HgCd3MgO5 in P1
functional: MACE-MPA-0 (machine-learned potential)
remark: doubtful: the cell and its end members may not have kept one structure
alloy formation enthalpy from the I-4 parent compounds MgCd4O5 and MgHg4O5: 0.472 meV/atom

Mg5SSeTe3 in R3m
functional: LAK
remark: doubtful: it includes the strain energy of another functional's geometry
ΔHf: -1.15 eV atom⁻¹